LAK on r2SCAN geometries run on amorphous In-Zn mixed oxide with a molar In-to-Zn ratio of 1:1, O atom (bonded to 1 In and 2 Zn at 1.91 to 2.03 Å), quenched structure 2, no defects (remark: such values missed their lab check; a learned potential made the glass) finished: oxygen-17 quadrupolar coupling C_Q = 4.08 MHz
r2SCAN on r2SCAN+rVV10 geometries run on free-standing (001) slab of monoclinic (P21/c) ZrO₂ with 6 cation layers, uncovered surfaces, 2×1 periodic cell (remark: not checked against measurements) finished: E_surf (mean of both faces) = 1.56 J m⁻², energy above the bulk monoclinic (P21/c) polymorph = 437.0 meV per cation, size of the vacuum-level shift from one face to the other = 0.00 eV
HSE06-D3(BJ) on r2SCAN+rVV10 geometries run on parallel bilayer of H-WTe2 on H-MoTe2 midway between AbA BcB and AbA CaC stacking, sites labeled bottom to top, uppercase for anions and lowercase for cations, strained to the same lattice parameter (remark: not checked against measurements) finished: electrostatic potential difference (vacuum above minus vacuum below) = 26.4 mV
r2SCAN+rVV10 run on wurtzite GaN co-doped with Ca (8.33% of cation sites) and Zr (8.33% of cation sites), 0 GPa, Ga₄₀Ca₄Zr₄N₄₈ quasirandom supercell, single configuration, one polar domain (remark: not checked against measurements) finished: stiffness coefficient C11 = 296 GPa, stiffness coefficient C12 = 134 GPa, stiffness coefficient C13 = 110 GPa, stiffness coefficient C33 = 296 GPa, stiffness coefficient C44 = 78 GPa